[r2SCAN] V₂Cr₄Zn₃C₃ (space group C2/c, No. 15): energy of formation = -0.13 eV/atom
[r2SCAN] PdAu₆Sn (space group Amm2, No. 38): energy of formation = -0.07 eV/atom
[r2SCAN+rVV10] AgPd4Te8 (space group F-43m): energy of formation = -0.24 eV/atom
[r2SCAN+rVV10] Ba₄TeSeS₂ (space group P2/m, No. 10): energy of formation = -2.32 eV/atom
[r2SCAN] Sc₂S₃ (space group R3̄, No. 148): energy of formation = -2.17 eV/atom; vs experiment: Sc2S3 (Fddd): formation enthalpy = -1171.5 kJ/mol (298 K)
[r2SCAN+rVV10] LiHgCl₃ (space group Cmc2₁, No. 36): energy of formation = -1.31 eV/atom
[r2SCAN] SrNi₄P₆ (space group C2/c, No. 15): energy of formation = -0.57 eV/atom
[r2SCAN] NaGaGe2O6 (space group C2/c): energy of formation = -1.95 eV/atom
[r2SCAN+U] FeV₃O₈ (space group Cm, No. 8): energy of formation = -2.24 eV/atom
[r2SCAN] CaAg₄Au₈ (space group I4/mmm, No. 139): energy of formation = -0.18 eV/atom
[r2SCAN+rVV10] LaMgTe2 (space group Amm2): energy of formation = -1.38 eV/atom
[r2SCAN] UPt₄Ge₁₂ (space group Im3̄, No. 204): energy of formation = -0.32 eV/atom
[r2SCAN] CuRh₂O₆ (space group Pmn2₁, No. 31): energy of formation = -0.75 eV/atom
[r2SCAN] NiPt₆Ag (space group P4/mmm, No. 123): energy of formation = -0.04 eV/atom
[r2SCAN] ZrTiSnC (space group P6₃mc, No. 186): energy of formation = -0.81 eV/atom
[r2SCAN] Eu₃BiV₄O₁₆ (space group C222, No. 21): energy of formation = -2.76 eV/atom